{"compound": "Al3Nb", "space_group": "I4/mmm", "system": "He in an interstitial position, most stable site, He next to 5 Al, He taken from He gas", "method": "PBEsol on rescaled r2SCAN geometries", "remark": "not checked against measurements", "solution energy without ZPE correction [eV]": 3.60, "zero-point-corrected dissolution energy (zero-point term from r²SCAN) [eV]": 3.71}
{"compound": "gaseous GaBr3(CO)", "system": "name: tribromo(carbonyl)gallium", "method": "binary-encounter-Bethe (BEB) theory on G0W0 levels//ωB97X-D3(BJ)", "remark": "not checked against measurements", "electron-impact ionization rate constant (Maxwellian EEDF, T_e = 2 eV) [m³/s]": 5.1e-16, "electron-impact ionization rate constant (Maxwellian EEDF, T_e = 3 eV) [m³/s]": 4.3e-15, "electron-impact ionization rate constant (Maxwellian EEDF, T_e = 5 eV) [m³/s]": 2.8e-14, "electron-impact ionization rate constant (Maxwellian EEDF, T_e = 10 eV) [m³/s]": 1.4e-13}
{"compound": "dissociation of adsorbed NH3 into adsorbed NH2 and H on Rh(111) at an EtCp precoverage of 1.9 nm⁻²", "system": "1.57 nm² cell", "method": "harmonic transition-state theory on r2SCAN+rVV10//rev-vdW-DF2", "remark": "the same calculation in rev-vdW-DF2 missed its lab check on clean surfaces' barriers; the slab's lower magnetic state isn't used", "log10 of the forward rate constant in s⁻¹ at 200 °C": 3.0, "log10 of the forward rate constant in s⁻¹ at 300 °C": 4.8, "log10 of the forward rate constant in s⁻¹ at 400 °C": 6.0, "log10 of the backward rate constant in site⁻¹ s⁻¹ at 300 °C and unit coverages": 3.6, "log10 of the probability of reaction per impinging gas molecule at 300 °C, provided the layer does not block it": -4.5}
{"compound": "amorphous 1:2:1 indium-gallium-zinc oxide", "system": "O atom (bonded to 1 In, 1 Ga and 2 Zn; 3.59 Å from the defect) at an O vacancy holding two H (charge +2; as one H on metal and a hydroxyl; the missing O was bonded to 1 In, 1 Ga and 1 Zn; nearest metals Zn at 1.9 Å, Ga at 2.1 Å, In at 2.9 Å, Ga at 3.3 Å and Ga at 3.3 Å)", "method": "HSE06 on r2SCAN geometries", "remark": "such values missed their lab check; a learned potential made the glass", "C_Q(¹⁷O) [MHz]": 2.07}
{"compound": "conversion of adsorbed CH3CH(CH3)OH to adsorbed CH3CH(CH2)OH plus adsorbed hydrogen on Ru(0001) covered beforehand by 1.3 COD per nm²", "system": "1.59 nm² cell, cod: 1,5-cyclooctadiene", "method": "harmonic transition-state theory on RPBE//rev-vdW-DF2", "remark": "may be too fast, as any rise to the separated fragments isn't counted; the reactant is unbound in this method, so this means little", "log10 of the forward rate constant in s⁻¹ at 200 °C": 1.7, "log10 of the forward rate constant in s⁻¹ at 300 °C": 3.5, "log10 of the forward rate constant in s⁻¹ at 400 °C": 4.8}
{"compound": "the reaction MoCl4* → MoCl3* + Cl* on Si-terminated Mo3Si(110) precovered with 3.7 N(CH3)2 per nm²", "system": "1.35 nm² cell", "method": "r2SCAN+rVV10//rev-vdW-DF2", "remark": "the same calculation in rev-vdW-DF2 missed its lab check on clean surfaces' barriers; the layer rearranges into a higher form than its reference, and a lower one may exist; the search may have missed a lower arrangement of the layer", "barrier height from the adsorbed reactant to the transition state [eV]": 0.70, "apparent activation energy relative to the gas-phase reactant [eV]": -2.16, "transition-state energy relative to that on the clean surface, both referenced to the gas phase [eV]": 0.70}
{"compound": "CH3OH oxidative addition at Ir(Me-amd)(CO)2 forming IrH(Me-amd)(CH3O)(CO)2 in the gas phase", "system": "Me-amd: N,N'-dimethylacetamidinate", "method": "transition-state theory with Eckart tunneling on ωB97M-V//ωB97X-D3(BJ)", "remark": "this method missed its lab check on rates; may be far slower at low pressure", "log10(k_∞/cm³ molecule⁻¹ s⁻¹) at 100 °C": -35.9, "log10(k_∞/cm³ molecule⁻¹ s⁻¹) at 200 °C": -31.5, "log10(k_∞/cm³ molecule⁻¹ s⁻¹) at 300 °C": -28.6, "log10(k_∞/cm³ molecule⁻¹ s⁻¹) at 400 °C": -26.5}
{"compound": "first intermediate in the aqueous cleavage of the Ti-O bond of Ti(OH)3-OTi(OH)3 (a cluster model of TiO2) by acetic acid", "system": "3 further explicit waters, etchant at 1 mol/L, a path on which the metal first binds the new group; at this point: with the bond whole and a new group other than water on the metal", "method": "B3LYP-D4/C-PCM", "Ti–O(leaving group) distance [Å]": 1.811}
{"compound": "AlH(CH3)2* dissociation to AlH(CH3)* + CH3* on the Al termination of θ-CuAl2(001) at a precoverage of 6.8 I atoms nm⁻²", "system": "1.46 nm² cell", "method": "harmonic transition-state theory on RPBE//rev-vdW-DF2", "remark": "the surface itself rearranges; an adsorbed state may be short-lived", "log10 of the forward rate constant in s⁻¹ at 200 °C": -1.1, "log10 of the forward rate constant in s⁻¹ at 300 °C": 1.2, "log10 of the forward rate constant in s⁻¹ at 400 °C": 2.8}
{"compound": "clean GaN(10-10)", "system": "surface Ga atom (bonded to 3 N, and to O of the adsorbate; level with the adsorbate-free surface's top heavy atom) beside intact adsorbed O2, coverage 1.01 per nm²", "method": "HSE06 ΔSCF on r2SCAN+rVV10 geometries", "remark": "its lab check passed, but had no case like this; its calibration, in a metal, may not carry over", "Ga 2p3/2 BE (vs. E_vac of the adsorbate-free surface, one-point calibration to experiment) [eV]": 1122.05}
{"compound": "Cd-doped Ge (Fd-3m, 6.8×10²⁰ cm⁻³, 1.56 at.% substitutional Cd)", "system": "periodic array of neutral dopants, at the undoped r2SCAN lattice, no spin-orbit coupling, conduction band edge taken at L", "method": "r2SCAN", "remark": "not checked against measurements", "M_rms·V_cell for dopant scattering of holes (q = 0.55 Å⁻¹, states 0.38 eV from E_v) [eV Å³]": 180}
{"compound": "TiN(001)/amorphous HfO2/TiN(001)", "system": "added Ti atom (bonded to 5 O at 1.88 to 2.17 Å and 1 N at 2.05 Å; 2.1 Å into the amorphous HfO2 from the electrode's outer plane) at Ti on Hf's site (2.1 Å into the amorphous HfO2 from the electrode's outer plane) in a stack", "method": "PBEsol ΔSCF on r2SCAN geometries", "remark": "atoms' shifts narrowly missed their lab check; one small model of the interface; the stack has a lower, rebuilt form; a final state screened by an electron from the metal, up to 1 eV under the poorly screened one", "Ti 2p3/2 BE (vs. E_F, calibrated to one measured line) [eV]": 456.29, "ΔBE of Ti 2p (reference: mean line inside the electrode, defect absent) [eV]": 0.68, "Ti 2p initial-state shift with respect to the average binding energy in the electrode interior of the defect-free stack [eV]": 1.02, "final-state contribution to the Ti 2p core-level shift relative to the mean line inside the electrode without the defect [eV]": -0.34}